The band of the C-C stretch of CH3 bonded to C (mixed with the rock of CH2 bonded to C and Ru; the higher in wavenumber of 2 such; one mode per cell) at the reacting site after the step Ru(dmbd)(CO)3 → Ru(dmbd)(CO)2* + CO* (dmbd = 2,3-dimethylbutadiene) on uncovered (110) face of molybdenum (simulation cell of 1.1 nm²) was studied in r²SCAN+rVV10 (remark: such values missed their lab check in r2SCAN+rVV10; the product may have lower forms), where its harmonic wavenumber equals 915 1/cm and its harmonic wavenumber after deuteration (H → D) equals 758 1/cm.

Al on Hf's site next to Sn on Hf's site in monoclinic HfO2 [P21/c] (charge 0, spin 1/2, about C1 symmetry, nucleus: Hf with 7 O at 2.03 to 2.28 Å, 2.28 Å from the atom with the most spin) was studied in PBEsol on HSE06 geometries (remark: a lower, rearranged state exists; the isotropic part lacks core polarization), where its isotropic hyperfine coupling constant of ¹⁷⁷Hf equals -12.4 MHz and its dipolar ¹⁷⁷Hf hyperfine coupling constant T (A∥ = a_iso + 2T) equals -0.52 MHz.

Within transition-state theory on RPBE with PBEsol's prefactor, a single Nb adatom at a B step (with a triangular microfacet) of Ru(0001) (remark: the same calculation in r2SCAN+rVV10 missed its lab check on barriers) is found to have a k_terrace per path for hopping (T = 25 °C) of 40000 s⁻¹, a k_terrace per path for hopping (T = 100 °C) of 1.5e+06 s⁻¹, a k_terrace per path for hopping (T = 250 °C) of 9.8e+07 s⁻¹ and a k_terrace per path for hopping (T = 400 °C) of 9.7e+08 s⁻¹.

Within HSE06, the Cl-N pair (ClO–NO) in monoclinic ZrO2 (charge +3, spin 1/2, on the O site with 3 Zr at a mean 2.09 Å and the O site with 3 Zr at a mean 2.09 Å, about C1 symmetry, nucleus: Zr with 7 O at 2.07 to 2.29 Å, 3.02 Å from the atom with the most spin) (remark: the isotropic part is numerically unsure by about 3 MHz; the isotropic part lacks core polarization) is found to have a ⁹¹Zr principal hyperfine coupling constant of smallest magnitude of -9.05 MHz, a ⁹¹Zr principal hyperfine coupling constant of intermediate magnitude of -9.21 MHz and an A(⁹¹Zr) principal value (largest in magnitude) of -14.5 MHz.

Within HSE06, the Ga-Mg pair (GaSi–MgSi) in α-quartz SiO2 [No. 154] (most stable configuration of each charge state) (remark: the pair may not be bound; the supercell may bias an open shell's anisotropy; not checked against measurements) is found to have a P_min (q = -2, E_F at VBM), lowest principal value of the elastic dipole tensor P_ij (P > 0 for expansion) of 1.2 eV, a middle principal elastic dipole moment at charge -2, Fermi level at VBM (sign convention: positive expands the crystal) of 3.6 eV and a maximum principal elastic dipole, charge -2, E_F − E_VBM = 0 (positive for expansion) of 9.5 eV.

The reaction Ga* + 3 F* + 2 CF3COOH(g) → Ga vacancy + GaF(CF3COO)2(g) + 2 HF(g) at a top Ga atom (originally bonded to 3 F and 2 O) on fluorinated β-Ga2O3(010), with 11.6 F per nm² (1.37 nm² cell) was studied in HSE06-D3(BJ)//r²SCAN+rVV10 (remark: r2SCAN+rVV10 missed its lab check on which materials etch; the surface is metastable, as it has a lower form), where its energy of the overall reaction per atom removed equals 3.98 eV.

The band of the scissor of BH2 bonded to Si (one mode per cell) at the reacting site after the step BH3(g) → BH2* + H* (at two neighbouring top atoms (bare Si and bare Si)) on Si(111) surface with all other sites capped by H (simulation cell of 1.2 nm²) was studied in rev-vdW-DF2 (remark: the product may have lower forms), where its harmonic wavenumber equals 1104 1/cm.

Within PBE0-D3(BJ)//ωB97X-D3(BJ), the gas-phase dissociation TiCl3(Me-amd) → TiCl3 + Me-amd (Me-amd: N,N'-dimethylacetamidinato) (remark: not checked against measurements) is found to have a bond cleavage energy at 0 K of 3.46 eV.

Within HSE06, the Al-Be pair (AlGa–BeGa) in wurtzite GaN [No. 186] (charge 0, spin 1/2, about Cs symmetry, nucleus: Ga with 4 N at 1.94 to 1.95 Å, 4.39 Å from the atom with the most spin, mean of 2 alike) is found to have a ⁶⁹Ga quadrupole coupling constant of 1.96 MHz, a η_Q of 0.36, an atomic spin population (Voronoi partitioning) of 0.001 electrons and a d contribution to the site's PAW-sphere spin magnetisation of 0.001 electrons.

Within ωB97X-D3(BJ) (ωB97X-V for some structures), the reactant complex for protolysis of Ni(acac)2 by HN(CH3)2 in the gas phase, releasing Hacac and leaving Ni(N(CH3)2)(acac) (triplet; Hacac: acetylacetone (enol), acac: acetylacetonate) (remark: a ground state's spin is unsure) is found to have an entropy change from the isolated reactants at 298 K and 1 bar of -183.1 J/(mol K).

Within PBEsol, W-site Pd at an edge dislocation with b ∥ ⟨100⟩ in W [No. 229] (slip vector ⟨100⟩ on (011), line sense along ⟨011⟩, one defect per 8.9 Å of dislocation length) is found to have a nearest-neighbor distance of Pd at the dislocation core of 2.57 angstrom, a Löwdin Q(Pd), core site of 0.34 e, a separation between the most favourable binding site and the centre of the dislocation core of 1.6 angstrom and an excess Voronoi volume of the lowest-energy site, evaluated in the undecorated dislocation core of -5.7 %.

Within r²SCAN+rVV10//rev-vdW-DF2, the decomposition of SiI3* into SiI2* and I* over Ni/Si-terminated NiSi(010) (lattice constants ordered b < a < c) (remark: not checked against measurements; an adsorbate has partly split) is found to have a ΔE_rxn (species adsorbed separately) of -0.94 eV.

Within rev-vdW-DF2, the band of the Si-H stretch of SiH3 bonded to O (the 3rd highest in wavenumber of 3 such; one mode per cell) at the reacting site before the step O-SiH3* + H2O → O-SiH2(OH)* + H2 (earlier: SiH3(NiPr2) binds at O-H and loses NiPr2 as HNiPr2) on InGaZnO4 (amorphous, surface OH: 6.9 nm⁻²) (simulation cell of 1.2 nm²) (remark: such values missed their lab check in r2SCAN+rVV10; one small patch, and a learned potential made the glass) is found to have a harmonic wavenumber of 2063 1/cm.

The Mg-N pair (MgIn–NP) in cubic InP [No. 216] (charge -1, C3v symmetry, local vibrational mode: the highest of 4, mainly a stretch of Mg-N) was studied in r2SCAN, where its harmonic wavenumber equals 456 1/cm, its ω_harm (64-site cell, 1 k-point) equals 460 1/cm, its harmonic LVM frequency (defect nitrogen as ¹⁵N instead of ¹⁴N) equals 443 1/cm and its ω_harm (²⁶Mg substituted for ²⁴Mg at the defect Mg) equals 453 1/cm.

Al(N(CH3)2)Cp adsorbed on Al/Cu-terminated η2-CuAl(001) (axes b < c < a) was studied in rev-vdW-DF2, where its d_min(Al–Cu), adsorbate Al to surface Cu equals 2.56 angstrom, its shortest aluminum-aluminum bond from adsorbate to surface equals 2.64 angstrom, its d_min(N–Al), adsorbate N to surface Al equals 2.01 angstrom, its d(Al–N) in the adsorbate equals 1.98 angstrom, its d(C–N) in the adsorbate equals 1.49 angstrom and its d(Al–C) in the adsorbate equals 2.10 angstrom.

Within PBEsol on r²SCAN geometries, an extra Ag atom in organosilicate glass (SiCOH) with two methyl groups to three Si (mean over cells' lowest sites) (remark: not checked against measurements; the glass is a bond-switching model) is found to have an ε(+/0) − E_v of 3.44 eV and an ε(0/-) − E_v of 3.91 eV.

BF3 adsorbate on the clean (0001) surface of titanium (adsorbed without dissociation, 0.84/nm²) was studied in vdW-DF2 (remark: the same calculation in r2SCAN+rVV10 missed its lab check; at best metastable, as a reacted form is lower in r2SCAN+rVV10), where its adsorption energy, defined as E(adsorbate/surface) − E(surface) − E(free adsorbate) equals -1.09 eV.

Within rev-vdW-DF2, the reaction H2O* → OH* + H* on Ir(211) precovered with 1.6 hfac per nm² (1.82 nm² cell, hfac: hexafluoroacetylacetonate) (remark: this method missed its lab check on clean surfaces' barriers) is found to have an activation barrier relative to the adsorbed reactant of 0.98 eV and a reverse activation energy relative to the separately adsorbed products of 1.22 eV.

Within HSE06-D3(BJ)//r²SCAN+rVV10, the reaction N-H* + Nb(OEt)5 → N-Nb(OEt)4* + EtOH (first ligand exchange) on β-Si3N4(0001) with 6.0 NH2 and 6.0 NH per nm² (1.50 nm² cell) is found to have a slab LUMO energy relative to vacuum after the reaction step (any gaseous product removed) of -1.18 eV.

an O vacancy near the interface of HfO2 on Ga-terminated GaAs(001) (1.1 Å into the amorphous HfO2 from interface 2, the lower cation-terminated (001) face of GaAs against HfO2, at a site bonded to 1 Ga + 2 Hf) was studied in HSE06 (remark: one site in one model; one charge is only metastable; includes a wider rearrangement of the stack; the defect moves or rebonds away from this site; not converged with the cell's size; a lower structure may be missing; this method missed its lab check), where its energy of the +2/+1 transition level relative to the valence-band edge of GaAs equals 3.74 eV, its energy from the +2/+1 defect transition level up to the GaAs CBM equals -2.49 eV, its thermodynamic transition level ε(+2/+1) relative to the valence band maximum of amorphous HfO2 equals 5.93 eV, its energy from the +2/+1 transition level up to the amorphous HfO2 CBM equals -0.38 eV, its energy of the +2/0 transition level relative to the valence-band edge of GaAs equals 1.99 eV and its energy from the +2/0 defect transition level up to the GaAs CBM equals -0.75 eV.

The Cl-H pair (Cl_Se–H_i) in sphalerite ZnSe (charge 0, atom: Cl with 4 Zn at 2.37 to 2.94 Å, part of the defect) was studied in r2SCAN, where its ground-state q_Bader(Cl) equals -0.68 e.

Substitutional Co on the Y site (CoY) in C-type Y2O3 (on Y bonded to 6 O at 2.28 Å on average, magnetization 5 μB per cell at charge +3 and 6 μB per cell at charge +2) was studied in DD-r²SCAN (remark: the same atoms are lower as another defect; may be a broken-symmetry spin state; the spin is unsure; a lower electronic state was found; the host also self-traps holes; such values missed their lab check), where its vertical photoionisation energy for hole release from charge state +3 equals 2.43 eV.

The Cl-Ga pair (ClC–GaSi) in 4H-SiC (4H polytype, charge +1, spin 1/2, on the hexagonal site of C and the hexagonal site of Si, about Cs symmetry, nucleus: C with 4 Si at 1.88 to 1.90 Å, 4.39 Å from the atom with the most spin) was studied in HSE06, where its ¹³C Fermi contact term a equals 19.9 MHz, its anisotropic ¹³C HFC A_aniso (A∥ = A_iso + 2A_aniso) equals 1.75 MHz, its atomic spin population (Voronoi partitioning) equals 0.017 electrons, its PAW-sphere s spin population of the atom equals 0.003 electrons and its net p-electron spin within the atom's projector augmented-wave sphere equals 0.009 electrons.

Li on Al's site next to Ti on Al's site in wurtzite AlN [P63mc] (charge 0, spin 1/2, about Cs symmetry, nucleus: N with 3 Al at 1.89 Å and 1 Li at 2.34 Å, with the most spin) was studied in HSE06, where its isotropic hyperfine parameter A_iso of ¹⁴N equals 21.5 MHz, its ¹⁴N anisotropic hyperfine constant b (A∥ = a + 2b) equals 34.9 MHz, its ¹⁴N nuclear quadrupole coupling constant equals 5.48 MHz, its η_Q equals 0.00, its atomic spin population (Voronoi partitioning) equals 0.748 electrons and its PAW-sphere s spin population of the atom equals 0.017 electrons.

The N-Si pair (NO–SiHf) in HfZrO4 [No. 7] (polar orthorhombic phase, Hf and Zr in alternate (001) planes, charge +2, spin 1/2, on the O site with 2 Hf and 2 Zr at a mean 2.19 Å, about C1 symmetry, nucleus: O with 1 Hf at 2.07 Å and 2 Zr at 2.11 to 2.18 Å, 2.51 Å from the atom with the most spin) was studied in PBEsol on HSE06 geometries, where its isotropic hyperfine parameter a for ¹⁷O equals -23.5 MHz, its axial component of the ¹⁷O hyperfine tensor, (A∥ − A_iso)/2 equals -11.7 MHz, its ¹⁷O quadrupolar coupling constant C_Q equals 0.83 MHz and its atomic spin population (Voronoi partitioning) equals 0.074 electrons.

An O atom (neighbours Ga at 1.81 Å (which has 4 O), Ga at 1.88 Å (5 O), In at 2.16 Å (5 O); 2.51 Å from the defect) at an O vacancy holding one H (charge -1; as H on metal; the missing O was bonded to 1 In and 2 Ga; nearest metals Ga at 1.3 Å, Ga at 2.0 Å, In at 2.2 Å, Ga at 3.5 Å and Ga at 3.6 Å) in non-crystalline In-Ga oxide of metal composition In:Ga = 1:5 was studied in LAK on r²SCAN geometries (remark: such values missed their lab check; a learned potential made the glass; metals trap two of the electrons, and in HSE06 such forms are almost never as stable as charge +1), where its nuclear quadrupole coupling constant C_Q of ¹⁷O equals 5.20 MHz and its asymmetry parameter η of the electric field gradient tensor equals 0.52.

Within r²SCAN-D4/SMD//B3LYP-D4, the aqueous cleavage of the Si-Si bond of Si(OH)3-Si(SiH3)3 (a cluster model of silicon) by water (3 further explicit waters, in pure water, an alternative to the lowest path found, associative path) (remark: this method missed its lab check) is found to have a Gibbs free energy of activation ΔG‡ at 25 °C for the greatest climb from the reactants or any previously reached minimum of 68.8 kJ/mol.

Within r²SCAN on PBEsol geometries, amorphous-phase Ta60Si15C25 (rapidly cooled from the liquid state) (remark: some light atoms bonded to each other; a learned potential made the glass) is found to have a density of states at the Fermi level of 0.41 states/(eV atom).

P63mc 4H-SiC with 6.25% Mg occupancy of the C sublattice (3.0×10²¹ cm⁻³) (periodic array of neutral dopants, site beside 4 Si (quasi-cubic), at the undoped r2SCAN lattice, site symmetry 1, no spin-orbit coupling) was studied in TASK on r²SCAN geometries (remark: not checked against measurements; the structure may be peculiar to so small a cell; another form is close in energy, and other methods may prefer it; the conduction band edge is ill-defined), where its doping-induced shift of the fourth-lowest split conduction-band-edge level equals 0.231 eV, its spectral weight of the fourth-lowest level into which the conduction band edge splits equals 10 %, its shift on doping of the fifth-lowest level into which the conduction band edge splits equals 0.347 eV, its spectral weight of the fifth-lowest level into which the conduction band edge splits equals 13 %, its shift on doping of the sixth-lowest level into which the conduction band edge splits equals 0.619 eV and its spectral weight of the sixth-lowest level into which the conduction band edge splits equals 8.0 %.

Within r2SCAN, an O atom (bonded to 4 In; 2.78 Å from the defect) at an O vacancy (charge 0; the missing O was bonded to 3 In and 1 Zn; nearest metals In at 1.6 Å, In at 2.1 Å, In at 2.4 Å, Zn at 2.7 Å and In at 3.7 Å) in non-crystalline In-Zn oxide of metal composition In:Zn = 2:1 (remark: not checked against measurements; a learned potential made the glass; it may ionize in a larger cell; with the core hole its sign may differ) is found to have an O 1s BE shift (initial state only) vs. mean O BE of the defect-free film of 0.44 eV and an initial-state O 1s core-level binding energy shift relative to the same atom in the defect-free structure of -0.21 eV.

Within r2SCAN, the recoil ejection of AlCl from the surface of OH-terminated a-Al2O3, reconstructed, then dosed with HCl at 0.9 nm⁻² (kick along the outward normal to the group fragment of 1 Al and 1 Cl as a whole, which has 4 Al-O bonds to the surface and whose Al lies 2.50 Å below the highest atom, 1.11 nm² cell at 0 K) (remark: a learned potential made the glass) is found to have a ⟨d(Al-O)⟩ to the surface before the kick of 1.92 angstrom, an Al-Cl bond length within the group before the kick of 2.18 angstrom, a total QTAIM charge of the group prior to recoil of 1.65 e, a net Bader charge of the kicked aluminum atom prior to recoil of 2.49 e and an average net atomic charge (Bader) per O atom bonded to it before the recoil is applied of -1.65 e.

one cesium atom on an unsupported 1H-MoSe2 monolayer with two neighbouring columns of selenium removed was studied in r²SCAN+rVV10 (remark: not checked against measurements), where its through-sheet diffusion barrier from where the atom lands equals 2.92 eV.